Computed values

ωB97M-V/SMD//B3LYP-D4 with no outer waters gives aqueous [Fe(C6H5O7)(H2O)3]⁻ (octahedral, quintet, ligand bound by 1 alcohol OH and 2 carboxyl O, protonated at coordinated alcohol O; ligand, in any protonation state: citrate) a HOMO energy of -8.228 eV, an energy of the lowest unoccupied molecular orbital (which may be diffuse) of 0.619 eV, a ΔG_solv (implicit solvent) of -474.4 kJ mol⁻¹ and a dipole moment in the center-of-mass frame of 25.88 D.
ωB97M-V/SMD//B3LYP-D4 with no outer waters gives the [Ti(H2PO2)(OH)3(H2O)2] species in an aqueous medium (distorted octahedral, singlet, ligand bound by 1 O; ligand, in any protonation state: hypophosphite) a HOMO energy of -10.581 eV, an energy of the lowest unoccupied molecular orbital (which may be diffuse) of 0.466 eV, a ΔG_solv (implicit solvent) of -120.5 kJ mol⁻¹ and a dipole moment of 4.73 D.
ωB97M-V/SMD//B3LYP-D4 with no outer waters gives the aqueous [Fe(CH3S)(H2O)5]²⁺ ion (octahedral, sextet, ligand bound by 1 thiol S; ligand, in any protonation state: methanethiolate) (remark: a ligand is largely a radical, so the oxidation state is only formal) a HOMO energy of -9.445 eV, an energy of the lowest unoccupied molecular orbital (which may be diffuse) of -2.292 eV, a ΔG_solv (implicit solvent) of -883.8 kJ mol⁻¹ and a dipole moment in the center-of-mass frame of 12.30 D.
ωB97M-V/SMD//B3LYP-D4 with no outer waters predicts that [ZnF(H2O)5]⁺(aq) (geometry: octahedral, multiplicity: 1) has a HOMO energy of -11.360 eV, an energy of the lowest unoccupied molecular orbital (which may be diffuse) of 0.461 eV, a ΔG_solv (implicit solvent) of -384.6 kJ mol⁻¹ and a dipole moment in the center-of-mass frame of 11.50 D.
ωB97M-V/SMD//B3LYP-D4 with no outer waters gives aqueous [Hf(C2H3O2)(OH)4(H2O)]⁻ (octahedral, singlet, ligand bound by 1 carboxyl O; ligand, in any protonation state: acetate) a HOMO energy of -10.214 eV, an energy of the lowest unoccupied molecular orbital (which may be diffuse) of 0.800 eV, a ΔG_solv (implicit solvent) of -308.9 kJ mol⁻¹ and a dipole moment in the center-of-mass frame of 6.31 D.
ωB97M-V/SMD//B3LYP-D4 with no outer waters gives the aqueous [Ir(OH)2(H2O)4]²⁺ ion (octahedral, spin multiplicity 2) a HOMO energy of -10.263 eV, an energy of the lowest unoccupied molecular orbital (which may be diffuse) of -2.116 eV, a ΔG_solv (implicit solvent) of -1017.0 kJ mol⁻¹ and a dipole moment in the center-of-mass frame of 6.48 D.
ωB97M-V/SMD//B3LYP-D4 with no outer waters gives the aqueous [Sc(C5H7O2)(H2O)5]²⁺ ion (capped trigonal prismatic, singlet, ligand bound by 2 carbonyl O; ligand, in any protonation state: acetylacetonate) a HOMO energy of -9.188 eV, an energy of the lowest unoccupied molecular orbital (which may be diffuse) of 0.358 eV, a ΔG_solv (implicit solvent) of -836.5 kJ mol⁻¹ and a dipole moment in the center-of-mass frame of 15.50 D.
ωB97M-V/SMD//B3LYP-D4 with no outer waters gives [VOF3(H2O)]- (solvent: water) (distorted trigonal bipyramidal, doublet) a HOMO energy of -9.103 eV, an energy of the lowest unoccupied molecular orbital (which may be diffuse) of 0.794 eV, a ΔG_solv (implicit solvent) of -308.6 kJ mol⁻¹ and a dipole moment in the center-of-mass frame of 9.08 D.
ωB97M-V/SMD//B3LYP-D4 with no outer waters predicts that the [Ru(SO4)(H2O)5] species in an aqueous medium (octahedral, singlet, ligand bound by 1 sulfuryl O; ligand, in any protonation state: sulfate) (remark: a structure keeps a stray imaginary mode) has a HOMO energy of -8.020 eV, an energy of the lowest unoccupied molecular orbital (which may be diffuse) of 0.526 eV, a ΔG_solv (implicit solvent) of -296.9 kJ mol⁻¹ and a dipole moment of 24.68 D.
ωB97M-V/SMD//B3LYP-D4 with no outer waters gives aqueous [SnF(OH)3]²⁻ (seesaw, singlet) a HOMO energy of -7.595 eV, an energy of the lowest unoccupied molecular orbital (which may be diffuse) of 1.158 eV, a ΔG_solv (implicit solvent) of -911.9 kJ mol⁻¹ and a dipole moment in the center-of-mass frame of 7.30 D.
ωB97M-V/SMD//B3LYP-D4 with no outer waters predicts that the [NbO(NH3)(OH)3(H2O)] species in an aqueous medium (singlet state, distorted octahedral geometry) has a HOMO energy of -10.662 eV, an energy of the lowest unoccupied molecular orbital (which may be diffuse) of 0.669 eV, a ΔG_solv (implicit solvent) of -144.1 kJ mol⁻¹ and a dipole moment of 11.11 D.
ωB97M-V/SMD//B3LYP-D4 with no outer waters gives [PbF3]- (solvent: water) (trigonal pyramidal, spin multiplicity 1) a HOMO energy of -9.953 eV, an energy of the lowest unoccupied molecular orbital (which may be diffuse) of 1.180 eV, a ΔG_solv (implicit solvent) of -309.3 kJ mol⁻¹ and a dipole moment in the center-of-mass frame of 11.33 D.